Simulation summary

## CrMn3N (Pmn21)
DFT-r2SCAN results
Cr 3d partial density of states at the Fermi level per eV per Cr atom: 0.61
Mn 3d partial density of states at the Fermi level per eV per Mn atom: 0.52
N 2p partial density of states at the Fermi level per eV per N atom: 0.078

## Ba3Al3Si2 (No. 63)
DFT-r2SCAN results
Ba 5d partial density of states at the Fermi level per eV per Ba atom: 0.43
Al 3p partial density of states at the Fermi level per eV per Al atom: 0.27
Si 3p partial density of states at the Fermi level per eV per Si atom: 0.11

## MgHf2Ti (No. 123)
DFT-r2SCAN results
Hf 5d partial density of states at the Fermi level per eV per Hf atom: 1.11
Ti 3d partial density of states at the Fermi level per eV per Ti atom: 0.69

## Y10Ga3Si3 (P-62m)
DFT-r2SCAN results
Y 4d partial density of states at the Fermi level per eV per Y atom: 0.54
Ga 4s partial density of states at the Fermi level per eV per Ga atom: 0.005
Ga 4p partial density of states at the Fermi level per eV per Ga atom: 0.28
Si 3p partial density of states at the Fermi level per eV per Si atom: 0.12